Sc2CH2 (I-4m2) by PBEsol -> electron band mass 2.04 m_0